compound	space group	case	method	remark	result
normal As-As bond with an extra N atom near the Al2O3/In0.5Ga0.5As(001) interface with As termination	-	1.2 Å into the In0.5Ga0.5As from interface 1, the upper As-terminated (001) face of In0.5Ga0.5As against Al2O3	HSE06 hybrid DFT	one site in one model; not checked against measurements	N removal energy referenced to the free atom at E_F = (E_c + E_v)/2 of In0.5Ga0.5As (positive if bound) 3.49 eV; binding energy relative to an isolated N atom with the Fermi level at the conduction band minimum of In0.5Ga0.5As (positive = bound) 3.75 eV
α-cristobalite SiO2(101) with 4.9 single silanols per nm²	-	C atom (in a molecule with no bond to the surface; bonded to 3 C and Ru; one of 3 alike) of intact adsorbed (2,4-dimethylpentadienyl)(ethylcyclopentadienyl)ruthenium, coverage 0.61 per nm²	HSE06 ΔSCF on r²SCAN+rVV10 geometries	not checked against measurements	core-level C 1s binding-energy shift (relative to C bonded to 3 C and Ru in gaseous Ru(EtCp)(dmpd), a mean over 3 such atoms) 0.25 eV
reaction Rh(acac)(cod)(g) + 67/4 O2(g) → Rh(s) + 13 CO2(g) + 19/2 H2O(g)	-	acac: acetylacetonate, cod: 1,5-cyclooctadiene	CCSD(T) with measured sublimation enthalpies	-	ΔH_298K for the reaction -73.64 eV
adsorbed SiH3SiH2 on Ru(10-15) with preadsorbed Si at 5.9 atoms/nm²	-	1.35 nm² cell	optB88-vdW//rev-vdW-DF2	the same calculation in rev-vdW-DF2 missed its lab check on clean surfaces; an adsorbate has partly split	formation energy (reference species: SiH4(g), H2(g)) -3.37 eV
bromellite (beryllium oxide)	-	H interstitial complexed with F substituting for O, charge 0, Cs symmetry, local vibrational mode: the 3rd highest of 3, a bend or wag of H across its bonds to Be and Be	RPBE at r²SCAN's lattice	-	harmonic vibrational wavenumber 1271 cm⁻¹
gaseous SbF2Br	-	name: bromodifluoroantimony	binary-encounter-Bethe (BEB) theory on G0W0 levels//ωB97X-D3(BJ)	not checked against measurements	total electron ionization cross section at 100 eV 9.78 Å²; total electron ionization cross section at 200 eV 7.97 Å²; total electron ionization cross section at 500 eV 4.81 Å²; total electron ionization cross section at 1000 eV 2.95 Å²
pentatitanium trisilicide	No. 193	B interstitial migration, in the fastest direction, along [001]	PBEsol + harmonic transition-state theory on rescaled r²SCAN geometries and vibrations	not checked against measurements	log10 of the diffusion coefficient in m²/s at 100 °C -44.1; log10 of the diffusion coefficient in m²/s at 400 °C -26.9; log10 of the diffusion coefficient in m²/s at 800 °C -18.9; activation energy for diffusion from the Arrhenius slope at 400 °C 2.86 eV; base-10 logarithm of the Arrhenius prefactor for diffusion in m²/s at 400 °C -5.5
As vacancy near the interface of pseudomorphic In0.5Al0.5As on In0.5Ga0.5As(001)	-	3.7 Å into the In0.5Ga0.5As from interface 1, at a site bonded to 2 Ga + 2 In, Fermi level at the VBM of In0.5Ga0.5As, against grey As	r2SCAN meta-GGA	one site in one model; the defect moves or rebonds away from this site; not converged with the cell's size; not checked against measurements	formation energy (q = -3) 4.93 eV
Ta-N bond-breaking reaction in wet etching of an oxidized tantalum nitride surface (modeled as the cluster TaO(OH)2-NHTaO(OH)2) by aqueous HF	-	3 further explicit waters, etchant at 1 mol/L, a path on which the metal first binds the new group	PBE0-D3(BJ)/SMD//B3LYP-D4	this method missed its lab check; the change with temperature is unreliable; the metal has fewer neighbors than in many solids, so may react far more easily than its film; the metal may hold too few waters; ωB97M-V's barriers on metals are below measured ones; forms with a further bridge, which can be much lower, were left out	per-bond log10 TST rate (rate in s⁻¹) for 1 M etchant at T = 80 °C 6.0
gaseous SeMe(NEt2)	-	name: (diethylamido)(methyl)selenium	G0W0@ωB97X-D3(BJ)//ωB97X-D3(BJ)	-	BE of occupied level 13 (levels counted from the highest, degeneracies grouped) 16.3 eV; BE of occupied level 14 (levels counted from the highest, degeneracies grouped) 18.4 eV
polar orthorhombic Hf0.75Zr0.25O2 (space group 29) with a cation-site Ge fraction of 6.25%	-	stress-free, one quasi-random Hf23Zr7Ge2O64 cell, uniform polarization reversal with the polar and spacer layers swapping roles	r²SCAN+rVV10	-	mean anion shift relative to the cation sublattice 0.481 Å; anion effective charge Z_eff averaged over its displacement -1.92 e
polar orthorhombic (Pca21) ZrO2 with Se on 3.12% of the anion sites	-	stress-free, Zr32O62Se2 cell, lowest unconstrained path found for polarization reversal in 32 formula units	HSE06 on r²SCAN+rVV10 geometries	-	calculated energy band gap (at the transition state) 3.11 eV
indium gallium zinc oxide	No. 160	K substituting for In, ordered model, charge -2, no free-carrier scattering, averaged over directions	r²SCAN + T-matrix and Boltzmann transport	this method missed its lab check on dopants that give free carriers; the defect's scattering is probably a little low; the real, disordered material conducts heat much less well	lattice thermal conductivity at 300 K for a defect concentration of 1 × 10¹⁷ cm⁻³ 24.0 W m-1 K-1; phonon heat conductivity for 1 × 10¹⁸ defects per cubic centimetre at 300 K 23.9 W m-1 K-1; lattice thermal conductivity at 300 K for a defect concentration of 1 × 10¹⁹ cm⁻³ 23.6 W m-1 K-1; lattice contribution to the thermal conductivity at 300 K with 1 × 10²⁰ defects per cm³ 20.8 W m-1 K-1; κ_L at 300 K with 1 × 10²¹ defects/cm³ 12.4 W m-1 K-1
cubic zinc sulfide	-	Cl interstitial migration, path: the lowest for long-range travel, charge -1	r2SCAN meta-GGA	not checked against measurements	activation energy for migration 0.40 eV; activation volume for migration (positive when the barrier increases with pressure) -5.6 Å3; rate of change of the diffusion barrier with equibiaxial tensile strain in the (001) plane, lowest value over orientations 19 meV/%; rate of change of the diffusion barrier with equibiaxial tensile strain in the (001) plane, highest value over orientations 29 meV/%; (∂E_m/∂ε)_min over orientations, uniaxial stress along [110], tension positive -64 meV/%; upper limit over orientations of the slope of hopping barrier versus tensile strain, uniaxial loading along [110] 94 meV/%
β-silicon nitride	No. 176	Ag substituting for Si, charge -2, spin 1/2, about Cs symmetry	r²SCAN on HSE06 geometries	-	spin population summed over all Ag atoms 0.39 electrons; spin population summed over all N atoms 0.57 electrons; spin population summed over all Si atoms 0.03 electrons
bare CoSi2(111), ending in a Si-Co-Si trilayer	-	ordered monolayer of the amine C10H6F17N (R-NH2 → RNH2*, R = 1H,1H,2H,2H-perfluorodecyl), 2.73 molecules per nm², 1 per cell	rev-vdW-DF2	this kind of calculation missed its lab check	film thickness from the topmost atom of the uncoated substrate to the topmost atom of the monolayer, ignoring hydrogen 11.5 Å
monoclinic zirconia	-	native O interstitial complexed with Hf substituting for Zr, charge -1, spin 1/2, about C1 symmetry, nucleus: Zr with 8 O at 2.07 to 2.36 Å, 2.21 Å from the atom with the most spin	HSE06 hybrid DFT	this charge is never the stable one; the isotropic part is numerically unsure by about 3 MHz; the isotropic part lacks core polarization	zirconium-91 principal hyperfine coupling (smallest in magnitude) 11.8 MHz; intermediate-magnitude principal value of the ⁹¹Zr hyperfine tensor 12.5 MHz; largest-magnitude principal value of the ⁹¹Zr hyperfine tensor 13.6 MHz
dissociation of adsorbed Al(N(CH3)2)(Cp) into adsorbed Al(Cp) and N(CH3)2 fragments on the Al/Ru-terminated RuAl(110) surface	-	-	harmonic transition-state theory on RPBE//rev-vdW-DF2	an adsorbate's ring lies on the surface, and has nearly left its metal; the saddle has no imaginary mode on a rigid slab; a much lower path may exist	log10 of the rate constant of the forward reaction in s⁻¹ at 200 °C 3.0; log10 of the rate constant of the forward reaction in s⁻¹ at 300 °C 4.8; log10 of the rate constant of the forward reaction in s⁻¹ at 400 °C 6.1; log10 k_b (s⁻¹ per site, unit coverages) at 300 °C 9.9
amorphous In-Zn oxide (In:Zn = 1:2)	-	Zn atom (with a share of the trapped electrons; neighbours O at 1.92, 2.03 and 2.09 Å; nearest metal Zn at 2.58 Å; 1.6 Å from the defect) at an O vacancy (charge 0; the missing O was bonded to 3 In and 2 Zn; nearest metals Zn at 1.6 Å, In at 1.9 Å, In at 2.4 Å, Zn at 2.4 Å and In at 2.7 Å)	LAK on r²SCAN geometries	such values missed their lab check; a learned potential made the glass; includes a lasting rearrangement of the glass; the sign means little, as η is near 1	C_Q (e²qQ/h) of ⁶⁷Zn -14.3 MHz; quadrupole asymmetry parameter η 0.90
α-quartz GeO2	P3121	F on O's site next to Si on Ge's site, charge 0, spin 1/2, about C1 symmetry, nucleus: O with 2 Ge at 1.74 to 1.78 Å, 1.78 Å from the atom with the most spin	DD-PBE0 on HSE06 geometries	this charge is never the stable one	isotropic ¹⁷O HFCC -62.8 MHz; ¹⁷O dipolar hyperfine coupling T (A∥ = a_iso + 2T) -21.4 MHz; e²qQ/h for ¹⁷O -6.89 MHz; Voronoi spin population of the atom 0.122 electrons
clean (11-20) surface of GaN	-	neutral Be atom on Ga's site, 1.14 nm² cell	rev-vdW-DF2//r²SCAN+rVV10	r2SCAN+rVV10 missed its lab check; may include the trapping of the dopant's carrier	segregation energy from the fifth atomic layer to the surface layer (negative if favourable) -0.73 eV; second-layer segregation energy relative to the fifth atomic layer (negative if favorable) -0.18 eV; E_seg (atomic layer 5 → 3, negative if favorable) -0.05 eV; E_seg, L5 → L4 (negative if favorable) -0.03 eV
gaseous Ti(GeH3)(NMe2)3	-	name: tris(dimethylamido)(germyl)titanium	binary-encounter-Bethe (BEB) theory on G0W0 levels//ωB97X-D3(BJ)	not checked against measurements	total electron ionization cross section at 70 eV 35.7 Å²; total electron ionization cross section at 100 eV 34.4 Å²; total electron ionization cross section at 200 eV 26.9 Å²; total electron ionization cross section at 500 eV 15.6 Å²; total electron ionization cross section at 1000 eV 9.42 Å²
TiAlN2	No. 141	Cl interstitial migration, at rest Cl takes a site of N and pushes that atom out, in the fastest direction, within the (001) plane, under 1 bar each of HCl and H2, as if the solution stayed dilute and no compound formed	r²SCAN+rVV10 + harmonic transition-state theory on rescaled r²SCAN geometries and vibrations	not checked against measurements; the small cell strains the interstitial, raising its energy; the small cell strains the saddle, raising its energy; a lower path may have been missed	base-10 logarithm of the permeability in atoms per meter per second at 100 °C -145.9; base-10 logarithm of the permeability in atoms per meter per second at 400 °C -73.5; base-10 logarithm of the permeability in atoms per meter per second at 800 °C -39.9
ZrSiO4	I41/amd	La on Zr's site next to N on O's site, charge +1, spin 1/2, about C1 symmetry, nucleus: La with 7 O at 2.29 to 2.47 Å and 1 N at 2.64 Å, part of the defect, 2.64 Å from the atom with the most spin	PBEsol on HSE06 geometries	a lower, rearranged state exists	Voronoi spin population of the atom 0.019 electrons
wurtzite aluminum nitride	-	C substituting for N complexed with C substituting for N, charge +3, spin 1/2, about Cs symmetry, nucleus: Al with 4 N at 1.87 to 1.91 Å, 3.8 Å from the atom with the most spin, mean of 2 alike	r²SCAN on HSE06 geometries	-	e²qQ/h of ²⁷Al -3.00 MHz; Voronoi spin population of the atom 0.002 electrons
distorted form of the adsorbate-free c-TaN(100) surface	-	C atom (bonded to 3 H and C; one of 2 alike) of intact adsorbed AlMe2(OiPr), coverage 0.65 per nm²	PBEsol ΔSCF on r²SCAN+rVV10 geometries	its lab check passed, but had no case like this; the thin slab distorts; the surface is metastable, as it has a lower form; the slab is probably too thin, so it may be 0.4 eV off; the hole is probably overscreened in this small cell	E_B(C 1s) (E_F = 0, calibrated to one experimental line) 285.74 eV
a free-standing (011) film of 8 cation layers cut from polar orthorhombic (Pca21) Hf0.5Zr0.5O2	-	polar axis c, Hf and Zr in alternate planes, at +1.5% biaxial strain, bare	r²SCAN+rVV10	not checked against measurements; it may have no barrier to the lower form; only metastable	interplanar spacing of cation planes 1 and 2, indexed from the surface the polarization points toward 1.726 Å; interplanar spacing of cation planes 2 and 3, indexed from the surface the polarization points toward 1.734 Å; interplanar spacing of cation planes 3 and 4, indexed from the surface the polarization points toward 1.761 Å; interplanar spacing of cation planes 4 and 5, indexed from the surface the polarization points toward 1.842 Å; interplanar spacing of cation planes 5 and 6, indexed from the surface the polarization points toward 1.676 Å; interplanar spacing of cation planes 6 and 7, indexed from the surface the polarization points toward 1.965 Å
wurtzite gallium nitride	-	Zn substituting for Ga complexed with Si substituting for Ga, charge 0, atom: Zn with 4 N at 2.00 to 2.10 Å, part of the defect	r²SCAN ΔSCF	such values missed their lab check, which had only other elements	Zn 2p core-level shift with respect to Zn_Ga in the -1 charge state 0.56 eV; initial-state component of the Zn 2p XPS chemical shift, referenced to zinc substituting for gallium in the -1 charge state 0.54 eV; final-state contribution to the Zn 2p core-level shift relative to Zn on the Ga site in charge state -1 0.02 eV
insertion channel of the gas-phase SiF2 + NiCl2 reaction leading to Ni(SiClF2)Cl	-	-	transition-state theory with Eckart tunneling on PBE0-D3(BJ)//ωB97X-D3(BJ)	the same calculation in ωB97M-V missed its lab check on rates; in ωB97M-V at 300 °C it's limited by collisions, so only an upper bound; needs a change of spin, so may be far slower; overstated, as the saddle lies below the reactants; may be far slower at low pressure	decadic logarithm of the infinite-pressure rate coefficient in cm³ s⁻¹ molecule⁻¹ for the triplet route at 100 °C -9.5; decadic logarithm of the infinite-pressure rate coefficient in cm³ s⁻¹ molecule⁻¹ for the triplet route at 200 °C -9.4; decadic logarithm of the infinite-pressure rate coefficient in cm³ s⁻¹ molecule⁻¹ for the triplet route at 300 °C -9.4; decadic logarithm of the infinite-pressure rate coefficient in cm³ s⁻¹ molecule⁻¹ for the triplet route at 400 °C -9.3
Ga,P co-doped antipolar orthorhombic Pbca Hf0.5Zr0.5O2 with 3.12% Ga and 3.12% P on the cation sites	-	stress-free, one quasi-random Hf15Zr15GaPO64 cell	DFT-LDA	not checked against measurements	relative energy with respect to the ferroelectric Pca2_1 phase 0.3 meV per formula unit
homogeneous gas reaction in which W(CH3)F5 and Al(CH3)3 swap ligands to yield W(CH3)2F4 and Al(CH3)2F	-	-	transition-state theory with Eckart tunneling on PBE0-D3(BJ)//ωB97X-D3(BJ) (ωB97X-V for some structures)	not checked against measurements; in ωB97M-V at 300 °C it's limited by collisions, so only an upper bound; overstated, as the saddle lies below the reactants	log10(k_∞/cm³ molecule⁻¹ s⁻¹) at 100 °C -9.5; log10(k_∞/cm³ molecule⁻¹ s⁻¹) at 200 °C -9.5; log10(k_∞/cm³ molecule⁻¹ s⁻¹) at 300 °C -9.5; log10(k_∞/cm³ molecule⁻¹ s⁻¹) at 400 °C -9.8
Si0.5Ge0.5(100)(2×1) with two Cl per dimer (one on each atom)	-	etch step (*GeCl)(*Si)2SiCl + HCl(g) → (*GeCl)(*Si)SiCl2 + *SiH (HCl breaking the Si-Si back bond), at the Si that starts bonded to Cl at 2.05, Si at 2.34, Si at 2.36 and Ge at 2.47 Å, whose 2.36 Å bond breaks, 1.22 nm² cell	r²SCAN+rVV10	one random arrangement of the alloy	zero-point energy term ΔZPE in the reaction barrier from the adsorbed state -0.06 eV; vibrational zero-point correction to the saddle-point energy relative to the infinitely separated reactants -0.03 eV; ZPE correction to E_ads (before reaction) 0.02 eV; ΔZPE of reaction, from isolated reactants to product 0.06 eV